Calculated properties

formula	case	method	remark	log10 of the Eyring rate per bond in s⁻¹ (80 °C, 1 mol/L of preassociated etchant)
aqueous oxidation of the Si-H bond of SiH-H on an edge of a ten-atom cage cut from silicon and capped with H, as on a (100) face (a cluster model of silicon) by peracetic acid with HF	3 further explicit waters, etchant at 1 mol/L, its parts already together, one-step oxidation	ωB97M-V/C-PCM//B3LYP-D4	this method missed its lab check; the change with temperature is unreliable	-9.9